AuCo4Al5 in Cm, No. 8; PET-OMat-S (machine-learned potential) (remark: without LO-TO splitting); highest phonon wavenumber at q = 0 (without LO–TO splitting): 374 cm^-1
Y2ScInN4 in P2/m, No. 10; DFT (PBEsol); mean atomic volume: 13 Å3/atom